Simulation summary

cubic LaAlO3 (110) (distorted by relaxation) on top of α-W (110) was studied in r²SCAN+rVV10 (remark: this method missed its lab check), where its high-frequency relative permittivity ε∞ of the film normal to the interface equals 4.45. Within HSE06 hybrid DFT, CuGaTe2 (110)/ZnTe (110) is found to have a VBO (film relative to the substrate) of 0.45 eV. Within r²SCAN+rVV10, Fm-3m CaF2(110) on F-43m SiC(110) is found to have an interfacial work of separation of 1.17 J m-2, a d_min (film–substrate) of 1.70 Å and an interface dipole potential step ΔV of -3.17 eV. Within r2SCAN meta-GGA, TiY on amorphous Al2O3 (remark: a learned potential made the glass; this method failed a lab check: effective work function on HfO₂) is found to have a WF_eff of 3.428 eV. Co2FeAl (110) on top of Hf5Ge3 (10-10) was studied in r²SCAN+rVV10, where its interfacial work of separation equals 4.03 J m-2, its d_min (film–substrate) equals 2.48 Å and its work function difference (film minus the substrate) equals 1.10 eV. Within r²SCAN+rVV10, Fm-3m ScAs(100) on P63/mmc Zr2InN(0001) is found to have an interfacial work of separation of 2.99 J m-2, a d_min (film–substrate) of 2.77 Å and a work function difference (film minus the substrate) of -0.25 eV. Within r2SCAN meta-GGA, amorphous Ta0.6Zn0.4O1.9 on InAs (remark: a learned potential made the glass; this method failed its lab check) is found to have an insulator density of 6.575 g/cc and an ε_inf (insulator) of 3.770. c-BN (001) contacted by ZrRu was studied in r²SCAN with HSE06 band edges (remark: this method failed its lab check), where its n-SBH equals 3.23 eV and its p-SBH equals 2.56 eV. Within r²SCAN with HSE06 band edges, Si (001) contacted by Ti5Si3, with segregated S (remark: this method failed its lab check) is found to have an n-SBH of 0.22 eV and a p-SBH of 0.90 eV. Within r²SCAN with HSE06 band edges, 3C-SiC (001) contacted by PtSb (remark: this method failed its lab check) is found to have an n-SBH of 0.63 eV and a p-SBH of 1.59 eV. Within r2SCAN meta-GGA, Mo3Co on amorphous ZrO2 (remark: a learned potential made the glass; this method failed a lab check: effective work function on HfO₂) is found to have a WF_eff of 4.042 eV. Within r²SCAN+rVV10, LaCuO3 (01-12) on top of tetragonal HfO2 (001) is found to have a d_min (film–substrate) of 1.96 Å and an interface dipole potential step ΔV of -3.33 eV. Within r²SCAN+rVV10, Mo3Al2C (100) on top of LaBi (100) is found to have an interfacial work of separation of 2.15 J m-2, a d_min (film–substrate) of 2.55 Å and a work function difference (film minus the substrate) of 0.61 eV. Within r²SCAN+rVV10 with HSE06 band edges, Te (10-10)/MgCl2 (0001) is found to have a VBO (film relative to the substrate) of 4.31 eV and a CBO (film relative to the substrate) of -2.28 eV. Within r²SCAN+rVV10, GaSb (100) on top of ZnAl2Te4 (100) is found to have an interfacial work of separation of 1.05 J m-2, a d_min (film–substrate) of 2.55 Å and an interface dipole potential step ΔV of -0.63 eV. Within r²SCAN+rVV10, a film of Co (0001) on B2O3 (01−11) (remark: this method failed a lab check: a work of adhesion's change between two substrates) is found to have an interfacial work of separation of 0.61 J m-2, a Wad (capped at 2γ_metal) of 0.61 J m-2 and a Young–Dupré contact angle of 140 °. Experiment gives the interface of Ge with GaAs a conduction band offset of 0.268 eV (GaAs's edge is the higher, 300 K). a Ge/GaAs heterostructure (substrate: Ge(110)) was studied in HSE06 with spin–orbit coupling (remark: this method failed a lab check: barrier for electrons), where its CBO (second layer relative to the first layer) equals 0.008 eV. crystalline MoTiN2 on amorphous ZrO2, interfacial oxygen 7 nm⁻² was studied in r2SCAN meta-GGA (remark: a learned potential made the glass; this method failed its lab check), where its WF_eff equals 5.410 eV. Within r²SCAN+rVV10, P63/mmc Cd(0001) on P63/m Ba4Ta2O9(0001) is found to have a d_min (film–substrate) of 2.26 Å and an interface dipole potential step ΔV of 3.09 eV. P4mm PbTiO3(100) on Pm-3m RbAu(110) was studied in r²SCAN+rVV10, where its interfacial work of separation equals 0.78 J m-2, its d_min (film–substrate) equals 2.78 Å and its interface dipole potential step ΔV equals 1.01 eV. Within r²SCAN+rVV10 with HSE06 band edges, MgO (100)/SnO (001) is found to have a VBO (film relative to the substrate) of -2.32 eV and a CBO (film relative to the substrate) of 4.13 eV. Fe (100) on top of CoAsS (010) was studied in r²SCAN+rVV10, where its d_min (film–substrate) equals 2.27 Å and its interface dipole potential step ΔV equals -1.09 eV. Within r2SCAN meta-GGA, Be in place of Al or Ga at the interface of AlAs on GaAs(001) (1.56×10¹⁴ per cm²) is found to have an energy to transfer the dopant from the GaAs interior to the interface of 0.06 eV, an energy to transfer the dopant from the AlAs interior to the interface of -0.34 eV and a partition energy E_part (in AlAs − in GaAs) of 0.39 eV. In4Sn3O12 (001)/tetragonal HfO2 (100) was studied in r²SCAN+rVV10 with HSE06 band edges, where its VBO (film relative to the substrate) equals -0.52 eV and its CBO (film relative to the substrate) equals -4.05 eV.